Crystal & Symmetry & Case & Theory & Remark & Relative formation energy of Cl (most stable site = 0) under extreme Al-rich conditions, at which a native defect forms at no energy cost [eV] & Relative formation energy of Cl (most stable site = 0) under extreme Li-rich conditions, at which a native defect forms at no energy cost [eV] & Defect formation energy relative to the lowest-energy Cl site, with chemical potentials halfway between their extremes [eV] \\
\hline
Al$_{3}$Li & #221 & Cl$_{i}$ defect & GGA-PBEsol & not checked against measurements; a lower pair with a displaced host atom isn't counted & 0.75 & 0.86 & 0.81 \\